Relaxed structures from a DFT study of the reaction Ru(EtCp)(dmpd)* → Ru(EtCp)* + dmpd* on Ru(10-15) precovered with 5.9 NH per nm²

They can include metastable forms and reference structures, such as a clean host or a free molecule. Learned potentials proposed many of the starting structures, and made any amorphous part.

A slab (H10N10Ru100), relaxed in rev-vdW-DF2 with the first 50 atoms held:
120
Lattice="14.2115 0 0 -6.4626 11.9131 0 0 0 25" pbc="T T F"
Ru 7.378 0.919 6
Ru 6.086 3.301 6
Ru 4.793 5.684 6
Ru 3.501 8.067 6
Ru 2.208 10.449 6
Ru 0.273 0.148 6.134
Ru -1.02 2.53 6.134
Ru -2.312 4.913 6.134
Ru -3.605 7.296 6.134
Ru -4.897 9.678 6.134
Ru 4.793 1.058 6.803
Ru 3.501 3.441 6.803
Ru 2.208 5.824 6.803
Ru 0.916 8.206 6.803
Ru -0.377 10.589 6.803
Ru 11.899 0.287 6.937
Ru 10.607 2.67 6.937
Ru 9.314 5.053 6.937
Ru 8.022 7.435 6.937
Ru 6.729 9.818 6.937
Ru 2.208 1.198 7.607
Ru 0.916 3.581 7.607
Ru -0.377 5.963 7.607
Ru -1.669 8.346 7.607
Ru -2.962 10.729 7.607
Ru 9.314 0.427 7.741
Ru 8.022 2.81 7.741
Ru 6.729 5.192 7.741
Ru 5.437 7.575 7.741
Ru 4.144 9.957 7.741
Ru -0.377 1.338 8.411
Ru -1.669 3.72 8.411
Ru -2.962 6.103 8.411
Ru -4.254 8.485 8.411
Ru -5.547 10.868 8.411
Ru 6.729 0.567 8.544
Ru 5.437 2.949 8.544
Ru 4.144 5.332 8.544
Ru 2.852 7.714 8.544
Ru 1.559 10.097 8.544
Ru 11.25 1.477 9.214
Ru 9.957 3.86 9.214
Ru 8.665 6.242 9.214
Ru 7.372 8.625 9.214
Ru 6.08 11.008 9.214
Ru 4.144 0.706 9.348
Ru 2.852 3.089 9.348
Ru 1.559 5.471 9.348
Ru 0.267 7.854 9.348
Ru -1.026 10.237 9.348
Ru 8.673 1.609 10.002
Ru 7.396 4.012 10.031
Ru 6.076 6.372 10.002
Ru 4.798 8.777 10.042
Ru 3.494 11.145 10.011
Ru 1.559 0.858 10.124
Ru 0.27 3.221 10.125
Ru -1.012 5.622 10.124
Ru -2.321 7.995 10.132
Ru -3.592 10.371 10.129
Ru 6.076 1.761 10.78
Ru 4.771 4.122 10.795
Ru 3.493 6.507 10.799
Ru 2.193 8.911 10.781
Ru 0.914 11.289 10.789
Ru 13.196 0.982 10.934
Ru 11.894 3.362 10.923
Ru 10.575 5.74 10.946
Ru 9.305 8.147 10.929
Ru 7.983 10.502 10.935
Ru 3.467 1.879 11.633
Ru 2.165 4.242 11.578
Ru 0.883 6.627 11.623
Ru -0.439 9.028 11.607
Ru -1.714 11.42 11.628
Ru 10.609 1.168 11.849
Ru 9.315 3.512 11.793
Ru 8.061 5.859 11.792
Ru 6.703 8.293 11.839
Ru 5.446 10.63 11.824
Ru 1.013 2.074 12.349
Ru -4.25 11.569 12.311
Ru -0.323 4.456 12.374
Ru -1.592 6.845 12.367
Ru -2.888 9.259 12.375
Ru 7.876 1.236 12.485
Ru 6.632 3.564 12.5
Ru 5.377 5.955 12.517
Ru 3.987 8.321 12.561
Ru 2.661 10.734 12.588
Ru 5.443 1.416 13.228
N 7.008 6.805 13.203
Ru 10.058 6.994 13.2
Ru 8.685 9.408 13.19
Ru 0.254 10.938 13.229
N 4.309 11.588 13.186
Ru 7.453 11.686 13.2
Ru 12.613 2.263 13.253
N 10.444 2.637 13.335
Ru 4.199 3.759 13.322
Ru 11.314 4.572 13.28
Ru 2.858 6.207 13.349
Ru 1.552 8.523 13.259
N 6.689 9.799 13.42
N 0.091 1.504 14.038
N -2.516 6.341 14.083
N -3.874 8.809 14.068
H 9.98 2.373 14.214
N -1.166 3.995 14.155
H 7.297 6.987 14.173
H 4.622 11.743 14.155
H 6.163 9.512 14.254
N 3.123 7.938 14.383
N 3.394 4.854 14.66
H 0.517 1.763 14.934
H -2.102 6.52 15.006
H -3.47 9.043 14.982
H -0.797 4.203 15.092
H 3.431 8.128 15.341
H 3.764 5.037 15.603
